Formula  Space group  Case  Method  Remark  Formation energy [eV per atom]
AuAg7InPb  Pm  -  DFT-PBEsol  -  0.08
Pb2ZrHfSe6  Cm  -  rSCAN  -  -1.02
HfIr$_3$Rh$_3$As$_4$  Amm2  -  MACE-MPA-0 (machine-learned potential)  -  -0.36
LaRh$_2$Ge$_2$  I4/mmm  -  PET-OMat-S (machine-learned potential)  -  -0.91
ordered WGe$_{0.5}$Si$_{0.5}$O$_4$  C2/m  -  WC  doubtful: it includes the strain energy of another functional's geometry  -2.02
Na2MgVF8  I-4  -  PBE+U  -  -3.16
FePt2Ni9  Cmmm  -  DFT-PBEsol  doubtful: it includes the strain energy of another functional's geometry  -0.05
In$_5$PS$_4$Cl$_2$  Amm2  -  RPBE  doubtful: it includes the strain energy of another functional's geometry  -0.44
SmPdGa3  I-4m2  -  MACE-MPA-0 (machine-learned potential)  -  -0.69
LaLuO3  P3m1  -  MACE-MPA-0+D3(BJ) (machine-learned potential)  -  -3.71
Al$_4$NPAs$_2$  Pmm2  -  PBE+D3(BJ)  -  0.07
CsLiMn$_3$O$_6$  C2  -  r2SCAN+rVV10  doubtful: it includes the strain energy of another functional's geometry  -1.99
HfWN$_2$  P$\bar{6}$m2  -  SevenNet-0 (machine-learned potential)  -  -0.95
defect pyrochlore CsW$_2$O$_6$  -  -  DFT-PBEsol  -  -2.24
Ge$_2$Si$_3$C$_3$Sn$_2$  R3m  -  DFT (r2SCAN)  doubtful: it includes the strain energy of another functional's geometry  0.45
Y$_2$Sc$_2$GaN$_5$  R3m  -  PET-OMAD-S (machine-learned potential)  -  -1.56
IrCuAl$_5$  Cm  -  SevenNet-l3i5 (machine-learned potential)  -  -0.42
ScCo3B2  P6/mmm  -  MACE-MPA-0 (machine-learned potential)  -  -0.55
HfNbC2  P4/mmm  -  RPBE  -  -0.82
KV$_4$Co$_3$O$_{12}$  R$\bar{3}$  -  PBE+U  -  -2.02
ordered Cd$_{0.75}$Zn$_{0.25}$Se  Cmmm  -  PET-OMat-S (machine-learned potential)  -  -0.46
Ba$_2$PbSnSe$_6$  P4/mmm  -  DFT-PBEsol  -  -0.77
K$_2$PdF$_4$  I4/mmm  -  DFT (LDA)  doubtful: it includes the strain energy of another functional's geometry  -2.24
Y$_2$TiSiO$_7$  Cm  -  DFT (r2SCAN)  -  -3.56
HfNF  F-43m  -  rSCAN  -  -2.73
MoReS$_4$  -  two-dimensional crystal  DFT (LDA)  doubtful: it includes the strain energy of another functional's geometry  -0.74
MnRu$_3$B$_2$C$_2$  P$\bar{6}$m2  -  SevenNet-l3i5 (machine-learned potential)  -  0.11
ordered Sc$_{0.5}$Al$_{0.5}$N  P3m1  -  DFT (LDA)  doubtful: it includes the strain energy of another functional's geometry  -1.82
ZrVC$_2$  P4/mmm  -  AM05  doubtful: it includes the strain energy of another functional's geometry  -0.49
ordered CdSe$_{0.25}$S$_{0.25}$Te$_{0.5}$  Pm  -  PET-OMat-S (machine-learned potential)  -  -0.52
In4Sb3N  P-43m  -  SevenNet-l3i5 (machine-learned potential)  -  0.12
Na2PdAgF6  Fm-3m  -  rev-vdW-DF2  doubtful: it includes the strain energy of another functional's geometry  -1.79